Simulation summary

[r²SCAN] AgIn5 (space group #65): unit cell dimension a = 4.548 Å, b = 14.06 Å, c-axis length = 4.561 Å, volumetric mass density = 7.763 g/cm³, average distance from each atom to its closest neighbor = 3.197 Å, min. Ag–1NN distance = 3.192 Å
[r²SCAN] Nb3Mo2Ru (space group Cmmm): unit cell dimension a = 4.519 Å, b = 13.59 Å, c-axis length = 6.401 Å, volumetric mass density = 9.660 g/cm³, average distance from each atom to its closest neighbor = 2.762 Å, min. Ru–1NN distance = 2.764 Å
[r²SCAN] Pb3MgSe4 (space group R-3m): unit cell dimension a = 4.231 Å, c-axis length = 42.11 Å, volumetric mass density = 7.339 g/cm³, average distance from each atom to its closest neighbor = 2.974 Å, min. Pb–1NN distance = 3.057 Å, distance from Pb to its farthest first-shell neighbor = 3.095 Å
[r²SCAN] Pt3Pd2Cu (space group P-3m1): unit cell dimension a = 2.743 Å, c-axis length = 13.48 Å, volumetric mass density = 16.29 g/cm³, average distance from each atom to its closest neighbor = 2.687 Å, min. Pd–1NN distance = 2.743 Å, distance from Pd to its farthest first-shell neighbor = 2.819 Å
[r²SCAN] Mo2RuNiSi2 (space group #160): unit cell dimension a = 4.033 Å, c-axis length = 19.56 Å, volumetric mass density = 7.372 g/cm³, average distance from each atom to its closest neighbor = 2.428 Å
[HSE] SrLa2Te2F4 (space group #139), -1% uniaxial strain along [001]: unit cell dimension a = 4.244 Å, c-axis length = 21.02 Å, volumetric mass density = 6.110 g/cm³, average distance from each atom to its closest neighbor = 2.715 Å, min. La–1NN distance = 2.637 Å, distance from La to its farthest first-shell neighbor = 2.637 Å
[r2SCAN+rVV10] MoO3 (space group #63), -1% uniaxial strain along [010]: unit cell dimension a = 3.750 Å, b = 13.82 Å, c-axis length = 3.738 Å, volumetric mass density = 4.936 g/cm³, average distance from each atom to its closest neighbor = 1.793 Å, min. Mo–1NN distance = 1.669 Å [experimental value: unstrained MoO3 (orthorhombic, Pnma): density = 4.71 g/cm³]
[r²SCAN] In2Se (space group #194): unit cell dimension a = 4.147 Å, c-axis length = 11.30 Å, volumetric mass density = 6.091 g/cm³, average distance from each atom to its closest neighbor = 2.978 Å [experimental value: In2Se (phase not stated): density = 6.17 g/cm³]